DFT results

[transition-state theory on HSE06-D3(BJ)//r²SCAN+rVV10] amorphous SiO2 with 4.1 OH per nm², reaction O-H* + Ru(cymene)(chd) → O-Ru(cymene)(chd·H)* (Ru(cymene)(chd) = (1,3-cyclohexadiene)(p-cymene)ruthenium), 1.45 nm² cell, gas at 10 Pa (remark: r2SCAN+rVV10 missed its lab check on sticking probabilities; a lower path may exist; one patch of a glass that a learned potential made; the saddle may be that of another motion; the slab has a lower form): Arrhenius activation energy of the surface reaction starting from the adsorbed state at 250 °C = 0.73 eV, common logarithm of the forward reaction rate coefficient (per second, from the adsorbed state) at 250 °C = 5.0, log10 of the backward rate constant (s⁻¹) at 250 °C = 8.4, log10 of the one-way (forward) rate per site in s⁻¹ at 250 °C, with no reverse reaction = 2.0